Calculated properties

[r²SCAN+rVV10] Rb3GdI6 (No. 5): zz component of the Gd electric-field-gradient tensor in its principal axis system = 1.54 ×10²¹ V/m², η of the EFG at Gd = 0.99, magnitude of CQ(Gd) = 47.2 MHz, highest-frequency Gd NQR line = 27.2 MHz
[r²SCAN+U] Ca2CoNb2O8 (C2/c): valence band effective density of states Nv at 300 K = 2.2e+20 cm⁻³, spacing between the uppermost valence band and the next one of like spin = 0.13 eV, absolute energy difference between the majority- and minority-spin VBMs = 0.20 eV
[r2SCAN meta-GGA] Ba5Zn4Al (No. 123): R(450 nm) = 65 %, R(550 nm) = 62 %, R(633 nm) = 55 %, R(650 nm) = 55 %
[r²SCAN+rVV10] KMnNpSe3 (No. 11): E_f = -1.50 eV per atom
[r2SCAN meta-GGA] RbTe2O6 (Fd-3m): bulk modulus = 116 GPa
[r2SCAN meta-GGA] Sr2RhO4 (No. 139): optical dielectric constant (real part, 633 nm) = 4.6, imaginary part of the dielectric function at 633 nm = 2.4
[r2SCAN meta-GGA] Ba2MgPt2In3 (No. 8): E_f = -0.76 eV per atom
[r2SCAN meta-GGA] Zr6In2Al (No. 189): CIE L* = 73, CIELAB a* (+ red, − green) = 10, b* = 1, CIE 1976 a,b chroma = 10
[r2SCAN meta-GGA] Y2RhIr3Ge4 (No. 115): imaginary part of the dielectric constant due to interband transitions at 3 eV = 10, imaginary part of the dielectric constant due to interband transitions at 5 eV = 7.7
[r²SCAN+rVV10 shifted to the HSE06 gap] SbCNS3F6 (No. 2): computed onset energy in excess of the band gap Eg = 0.00 eV, threshold energy for direct absorption of 10 per micrometer = 1.60 eV, direct optical absorption coefficient α at λ = 589 nm = 0.00 per μm, ideal solar conversion efficiency of a 0.5 micron thick PV cell without phonon-assisted absorption = 15.7 %
[r2SCAN meta-GGA] Sr2Au3Al (Pmm2): bulk modulus = 55 GPa
[r2SCAN meta-GGA] Ca2Ni3IrSn4 (No. 115), Sn-119 Mossbauer data: average Mössbauer isomer shift (IS) referenced to CaSnO3 or SnO2 = 1.69 mm/s
[r²SCAN+U shifted to the HSE06 gap] ZnAlCrO4 (No. 74): real part of the refractive index for E ∥ a at 589 nm = 1.91, refractive index nb at 589 nm = 1.96, real part of the refractive index for E ∥ c at 589 nm = 1.94
[r2SCAN meta-GGA] rock-salt GeSe (No. 225): K/μ = 1.26, longitudinal wave velocity = 4.76 km s⁻¹, transverse speed of sound = 2.96 km s⁻¹, Debye velocity = 3.26 km s⁻¹, TD = 346 K, κL,min = 0.75 W/(m·K)
[HSE06 hybrid DFT] Rb2LiIrF6 (Fm-3m): computed minimum direct band gap = 4.52 eV, computed E_gap with SO coupling = 4.24 eV, computed SOC-corrected minimum direct gap = 4.24 eV
[r²SCAN+rVV10] CaSbTe2 (P4/mmm): ρλ along the worst axis = 14.6 ×10⁻¹⁶ Ω m²
[r2SCAN meta-GGA] YMg2Pd9 (No. 166): g(EF) = 0.75 per eV per atom
[r²SCAN+U] ZnMnTi2O6 (No. 146): mean atoms-in-molecules (AIM) charge on Zn = 1.39 e, mean atoms-in-molecules (AIM) charge on Mn = 1.58 e, mean atoms-in-molecules (AIM) charge on Ti = 2.35 e, mean atoms-in-molecules (AIM) charge on O = -1.28 e
[r2SCAN meta-GGA] Pd5Sn7 (No. 107): unscreened Drude plasma frequency ħω_p = 3.73 eV, lowest of the three principal unscreened plasma energies = 3.45 eV, lowest bulk plasmon energy = 12.70 eV, plasmonic quality factor −ε1/ε2 at 633 nm = 0.41, total solar absorptance of an opaque surface = 34 %, fraction of daylight transmitted by a 10-nm-thick film = 21 %
[r2SCAN meta-GGA] LaGa3Ge (No. 63): unscreened Drude plasma frequency ħω_p = 5.61 eV, lowest of the three principal unscreened plasma energies = 3.36 eV, lowest bulk plasmon energy = 13.53 eV, plasmonic quality factor −ε1/ε2 at 633 nm = 0.08, total solar absorptance of an opaque surface = 33 %, fraction of daylight transmitted by a 10-nm-thick film = 14 %
[r2SCAN meta-GGA] Sr2BN2F (No. 62): zz component of the B electric-field-gradient tensor in its principal axis system = -3.44 ×10²¹ V/m², η of the EFG at B = 0.01, magnitude of CQ(B) = 3.38 MHz, highest-frequency B NQR line = 1.69 MHz, zz component of the F electric-field-gradient tensor in its principal axis system = 0.42 ×10²¹ V/m², η of the EFG at F = 0.41
[r2SCAN meta-GGA] CaAu11Al (No. 12): zz component of the Ca electric-field-gradient tensor in its principal axis system = -0.46 ×10²¹ V/m², η of the EFG at Ca = 0.63, magnitude of CQ(Ca) = 0.450 MHz, highest-frequency Ca NQR line = 0.092 MHz, zz component of the Al electric-field-gradient tensor in its principal axis system = -2.46 ×10²¹ V/m², η of the EFG at Al = 0.40
[r2SCAN meta-GGA] K2RaTa2O7 (No. 139): energy separation between the two highest valence bands = 0.00 eV
[r2SCAN meta-GGA] Zr2Ta4Zn3C3 (No. 15): plasma frequency ωp = 2.51 eV, square root of the mean-square Fermi velocity = 2.91 ×10⁵ m/s, ρ·λ = 24.3 ×10⁻¹⁶ Ω m², smallest principal plasma frequency = 2.25 eV, plasma frequency along the direction where it is highest = 2.94 eV, ρ × λ (best axis) = 17.6 ×10⁻¹⁶ Ω m²